Simulation summary

non-defect Al-O bond near the interface of a-SiO2 covered by a-Al2O3, 0.1 Å into the amorphous Al2O3 from interface 2, total charge 0, reaction: Al-O + H2 → Al-H + H-O | HSE06 (remark: one path at one site in one model; the bonds that change differ from those named; more than one step, with one saddle converged; not checked against measurements) | ΔE_TS vs. neutral site + H2(g): 2.35 eV
near-interface V_O, SiO2 on Si-strained Si0.5Ge0.5(001), 5.7 Å into the amorphous SiO2 from interface 1, total charge 0, reaction: Si-Si + H2 → Si-H + H-Si | r2SCAN+rVV10 (remark: one path at one site in one model; not checked against measurements) | ΔE_TS vs. neutral site + H2(g): 2.15 eV | E_FS − E(site⁰) − E(H2, gas): -1.22 eV
O vacancy in the near-interface region of La-doped HfO2/SiO2 on Si(001), 4.8 Å into the amorphous HfO2 from interface 2, the first interface of SiO2 with HfO2, total charge 0, reaction: the O vacancy + H2 → 2 H on its cations | HSE06 (remark: one path at one site in one model; not checked against measurements) | ΔE_TS vs. neutral site + H2(g): 0.33 eV | E_FS − E(site⁰) − E(H2, gas): -2.04 eV
an O vacancy near the interface of orthorhombic HfO2(100) on amorphous SiO2, 5.8 Å into the orthorhombic HfO2 from interface 1, total charge 0, reaction: among the atoms of the O vacancy + H2, a step that breaks Hf-H and forms Hf-H and Hf-H | r2SCAN+rVV10 (remark: one path at one site in one model; a more direct path may be much lower; a doubtful saddle; no saddle lies above both ends; not checked against measurements) | ΔE_TS vs. neutral site + H2(g): -0.56 eV
a regular Si-O bond near the interface of amorphous SiO2 on β-Ga2O3(-201), 1.7 Å into the amorphous SiO2 from interface 1, total charge 0, reaction: Si-O + H2 → Si-H + H-O | HISS (remark: one path at one site in one model; the bonds that change differ from those named; an end point may not be fully relaxed; more than one step, with one saddle converged; not checked against measurements) | ΔE_TS vs. neutral site + H2(g): 1.84 eV